DFT results

tetragonal SrCa₂Si (strontium calcium silicide) (P4/mmm) by PET-OMat-S (machine-learned potential) → E_form -0.13 eV per atom
AgNiP (P4/nmm) by optB86b-vdW → volume per atom 14.3 Å³ per atom
SiC (P42/mnm), +1.6% biaxial strain in the (001) plane, other dimensions held by HSE06+BSE → refractive index at 589 nm including excitonic effects 2.694; vs measured: unstrained SiC (phase not stated): refractive index 2.67 (at 589 nm)
Ba5Sb2OS (P4/mmm) by AM05 → m_e* 0.20 m_0
NaAsS2 (C2/c) by DFT-r2SCAN → transverse wave speed c_T in a polycrystalline solid 2.300 km/s, Debye temperature derived from elastic moduli 268.9 K
tetragonal La-Hg-Al compound LaHg₃Al (I4mm) by DFT-PBEsol → bulk modulus B_0 76 GPa
tetragonal AgCr₂BiBr₈ (silver chromium bismuth bromide) (I422) by DFT-PBEsol (remark: not the ground state; without LO-TO splitting) → top zone-centre optical mode 254 1/cm
orthorhombic Ti-Ta-Ru-Al compound TiTaRuAl₃ (Amm2) by MACE-MPA-0 (machine-learned potential) → volume per atom 15.5 Å³ per atom